Calculated properties

We ran RPBE//r2SCAN+rVV10 on the etch step (*O)2Si(OH)2 + H2O(g) → (*O)Si(OH)3 + *OH (H2O breaking the Si-O back bond, with a neighbouring group of the surface as the proton's relay; once the site has reacted with 1 H2O) on amorphous SiO2 with 4.1 OH per nm² (at the Si that starts bonded to O at 1.62, O at 1.63, O at 1.63 and O at 1.64 Å, whose 1.64 Å bond breaks, 1.45 nm² cell) (remark: r2SCAN+rVV10 missed its lab check on barriers; one patch of a glass that a learned potential made; one site of one small amorphous model; the surface is metastable, as it has a lower form) and found that its activation barrier (from the adsorbed state) is 2.18 eV, its transition-state energy (relative to the separated reactants) is 1.82 eV and its reverse barrier is 2.02 eV.

When the reaction AsH2C(CH3)3(g) → AsHC(CH3)3* + H* (dissociative adsorption) at neighbouring atoms of two dimers in one row (bare Si and bare Si) on clean Si(001)-2×1 (2.36 nm² cell) is calculated with RPBE//r2SCAN+rVV10 (remark: r2SCAN+rVV10 missed its lab check on barriers; the path was followed in a higher electronic state), the activation barrier (from the adsorbed state) is 0.26 eV, the transition-state energy (relative to the separated reactants) is -0.31 eV and the reverse barrier is 0.97 eV.

When the reaction MoCl5 → MoCl4* + Cl* (dissociative adsorption) on bare (-111) surface of monoclinic HfO2 (1.31 nm² cell) is calculated with ωB97M-V//r2SCAN+rVV10 (remark: r2SCAN+rVV10 missed its lab check on barriers), the activation barrier (from the adsorbed state) is 0.30 eV, the transition-state energy (relative to the separated reactants) is -3.54 eV and the reverse barrier is 0.57 eV.

When the reaction Ge2H6(g) → GeH3* + GeH3* (dissociative adsorption; GeH3 goes to the Si atom and GeH3 to the Ge atom) at two bonded surface atoms (bare Si and bare Ge) on otherwise H-covered Si(110) (1.25 nm² cell) is calculated with r2SCAN+rVV10 (remark: this method missed its lab check on barriers), the activation barrier (from the adsorbed state) is 0.54 eV, the transition-state energy (relative to the separated reactants) is 0.01 eV and the overall barrier (largest rise from any state to a later one) is 0.54 eV.

We ran r2SCAN+rVV10 on the reaction Mo(PhEt)2 → Mo(PhEt)* + PhEt* (Mo(PhEt)2 = bis(ethylbenzene)molybdenum) on clean TiN(100) (1.16 nm² cell) (remark: this method missed its lab check on barriers; from a constrained structure, not a true saddle) and found that its activation barrier (from the adsorbed state) is 1.24 eV.

We ran RPBE//r2SCAN+rVV10 on the reaction O-H* + O-SiCl3* → (O)2SiCl2* + HCl (later ligand exchange; following O-H* + SiCl4 → O-SiCl3* + HCl; the grafted Si is bonded to one O of the surface) on hydroxylated α-Al2O3(0001), with 15.3 bridging OH per nm² (1.37 nm² cell) (remark: r2SCAN+rVV10 missed its lab check on barriers) and found that its activation barrier is 0.88 eV, its reverse barrier (from the adsorbed products) is 0.45 eV and its overall barrier (largest rise from any state to a later one, desorption included) is 0.88 eV.

We ran optB88-vdW//r2SCAN+rVV10 on the reaction C2H2N3* + H* → triazole at a full inhibitor layer of 1,2,4-triazole (bound by triazole + NH2* → C2H2N3* + NH3; 3.4 per nm²) on amorphous Si3N4 with surface densities of 4.3 NH2 and 4.3 NH per nm² (1.16 nm² cell) (remark: r2SCAN+rVV10 missed its lab check on layers' densities and losses; a higher saddle may lie on the way; its edge-sharing tetrahedra may be unusually reactive; one patch of a glass that a learned potential made; the slab has a lower form) and found that its activation barrier is 1.72 eV.

We ran r2SCAN+rVV10 on the reaction SiMe3(NMe2) → SiMe3* + NMe2* (SiMe3(NMe2) = (dimethylamino)trimethylsilane) on amorphous MoO3 slab with a surface OH density of 4.1 per nm², modeling the native oxide on molybdenum (1.46 nm² cell) (remark: this method missed its lab check on barriers; a lower, reacted state exists; an electron probably moves on adsorption; one patch of a glass that a learned potential made; the adsorbed molecule is an ion) and found that its activation barrier (from the adsorbed state) is 1.10 eV.